DFT results

With r2SCAN+SOC, we obtain for the (100) surface plane of Hf1 N1 Zr2 (space group No. 36) (6.4 Å slab) an electronic density of states near the Fermi level (within about 0.2 eV) of 0.836 states/eV per atom.
Calculations on the (110) surface plane of Ba2 Mg1 Sr1 (space group No. 99) (15.0 Å slab) with LDA yield an electronic density of states near the Fermi level (within about 0.2 eV) of 1.001 states/eV per atom.